Simulation summary

With r2SCAN, we obtain for the 119Sn Mössbauer spectrum of AgSnGeO5 (C2/c) a Sn Mössbauer isomer shift with respect to CaSnO$_3$ or SnO$_2$ of 0.01 mm/s, a tin quadrupole splitting Δ of -0.48 mm/s, an electric field gradient V$_{zz}$ at Sn of 5.36 ×10²¹ V/m² and a quadrupole asymmetry parameter for tin of 0.66.
With r2SCAN, we obtain for the 119Sn Mössbauer effect in Ca$_6$Sn$_2$Ge (calcium tin germanide) (P-62m) a Sn Mössbauer isomer shift with respect to CaSnO$_3$ or SnO$_2$ of 1.81 mm/s, a tin quadrupole splitting Δ of -0.25 mm/s, an electric field gradient V$_{zz}$ at Sn of 3.04 ×10²¹ V/m² and a quadrupole asymmetry parameter for tin of 0.00.
With r2SCAN, we obtain for the 119Sn Mössbauer effect in intermetallic Mg$_6$ZnSn (P4/mmm) a Sn Mössbauer isomer shift with respect to CaSnO$_3$ or SnO$_2$ of 2.06 mm/s, a tin quadrupole splitting Δ of -0.45 mm/s, an electric field gradient V$_{zz}$ at Sn of 5.46 ×10²¹ V/m² and a quadrupole asymmetry parameter for tin of 0.00.
Calculations on the 119Sn Mössbauer effect in As$_2$Cu$_{13}$S$_{16}$SnV (Cc) with r2SCAN yield a Sn Mössbauer isomer shift with respect to CaSnO$_3$ or SnO$_2$ of 1.55 mm/s, a tin quadrupole splitting Δ of -0.07 mm/s, an electric field gradient V$_{zz}$ at Sn of 0.82 ×10²¹ V/m² and a quadrupole asymmetry parameter for tin of 0.64.
Calculations on the 119Sn Mössbauer effect in Sr$_2$Au$_4$SnSb$_3$ (strontium gold tin antimonide) (P-4m2) with r2SCAN+rVV10 yield a Sn Mössbauer isomer shift with respect to CaSnO$_3$ or SnO$_2$ of 2.40 mm/s, a tin quadrupole splitting Δ of 1.46 mm/s, an electric field gradient V$_{zz}$ at Sn of -17.6 ×10²¹ V/m² and a quadrupole asymmetry parameter for tin of 0.00.
With r2SCAN, we obtain for the 119Sn Mössbauer spectrum of ZrPt9Sn2 (P4/mmm) a Sn Mössbauer isomer shift with respect to CaSnO$_3$ or SnO$_2$ of 1.42 mm/s, a tin quadrupole splitting Δ of -0.09 mm/s, an electric field gradient V$_{zz}$ at Sn of 1.11 ×10²¹ V/m² and a quadrupole asymmetry parameter for tin of 0.00.
Calculations on the 119Sn Mössbauer effect in Nd$_2$SnS$_5$ (neodymium tin sulfide) (Pbam) with r2SCAN yield a Sn Mössbauer isomer shift with respect to CaSnO$_3$ or SnO$_2$ of 1.22 mm/s, a tin quadrupole splitting Δ of -0.26 mm/s, an electric field gradient V$_{zz}$ at Sn of 3.11 ×10²¹ V/m² and a quadrupole asymmetry parameter for tin of 0.32.
With r2SCAN, we obtain for the 119Sn Mössbauer effect in intermetallic Ni$_4$ZnSn (C2/m) a Sn Mössbauer isomer shift with respect to CaSnO$_3$ or SnO$_2$ of 1.36 mm/s, a tin quadrupole splitting Δ of -0.69 mm/s, an electric field gradient V$_{zz}$ at Sn of 7.57 ×10²¹ V/m² and a quadrupole asymmetry parameter for tin of 0.80.
With r2SCAN+rVV10, we obtain for the 119Sn Mössbauer spectrum of Y3SnTe2 (C2/c) a Sn Mössbauer isomer shift with respect to CaSnO$_3$ or SnO$_2$ of 1.84 mm/s, a tin quadrupole splitting Δ of 0.15 mm/s, an electric field gradient V$_{zz}$ at Sn of -1.86 ×10²¹ V/m² and a quadrupole asymmetry parameter for tin of 0.17.
With r2SCAN+rVV10, we obtain for the 119Sn Mössbauer effect in Ba$_2$Ag$_3$SnSb$_4$ (barium silver tin antimonide) (P-4m2) a Sn Mössbauer isomer shift with respect to CaSnO$_3$ or SnO$_2$ of 2.64 mm/s, a tin quadrupole splitting Δ of 1.39 mm/s, an electric field gradient V$_{zz}$ at Sn of -16.8 ×10²¹ V/m² and a quadrupole asymmetry parameter for tin of 0.00.
Calculations on the 119Sn Mössbauer effect in Zr$_8$Sn$_2$Sb (zirconium tin antimonide) (C2/m) with r2SCAN yield a Sn Mössbauer isomer shift with respect to CaSnO$_3$ or SnO$_2$ of 1.66 mm/s, a tin quadrupole splitting Δ of -0.57 mm/s, an electric field gradient V$_{zz}$ at Sn of 6.82 ×10²¹ V/m² and a quadrupole asymmetry parameter for tin of 0.03.
Calculations on the 119Sn Mössbauer spectrum of Mg5ZnSn (P4/mmm) with r2SCAN yield a Sn Mössbauer isomer shift with respect to CaSnO$_3$ or SnO$_2$ of 1.94 mm/s, a tin quadrupole splitting Δ of 0.27 mm/s, an electric field gradient V$_{zz}$ at Sn of -3.29 ×10²¹ V/m² and a quadrupole asymmetry parameter for tin of 0.00.
With r2SCAN, we obtain for the 119Sn Mössbauer effect in Sr$_2$CrSnO$_6$ (strontium chromium tin oxide) (C2/m) a Sn Mössbauer isomer shift with respect to CaSnO$_3$ or SnO$_2$ of 0.03 mm/s, a tin quadrupole splitting Δ of 0.41 mm/s, an electric field gradient V$_{zz}$ at Sn of -4.96 ×10²¹ V/m² and a quadrupole asymmetry parameter for tin of 0.19.
With r2SCAN, we obtain for the 119Sn Mössbauer effect in CoSn$_2$ (cobalt distannide) (Fm-3m) a Sn Mössbauer isomer shift with respect to CaSnO$_3$ or SnO$_2$ of 1.74 mm/s and a tin quadrupole splitting Δ of 0.00 mm/s.
With r2SCAN+rVV10, we obtain for the 119Sn Mössbauer spectrum of K2SnCl6 (P21/c) a Sn Mössbauer isomer shift with respect to CaSnO$_3$ or SnO$_2$ of 0.67 mm/s, a tin quadrupole splitting Δ of 0.03 mm/s, an electric field gradient V$_{zz}$ at Sn of -0.39 ×10²¹ V/m² and a quadrupole asymmetry parameter for tin of 0.45.
Calculations on the 119Sn Mössbauer effect in Rb$_2$Pu$_2$SnSe$_6$ (rubidium plutonium tin selenide) (C2/m) with r2SCAN+rVV10 yield a Sn Mössbauer isomer shift with respect to CaSnO$_3$ or SnO$_2$ of 1.59 mm/s, a tin quadrupole splitting Δ of 0.30 mm/s, an electric field gradient V$_{zz}$ at Sn of -3.47 ×10²¹ V/m² and a quadrupole asymmetry parameter for tin of 0.60.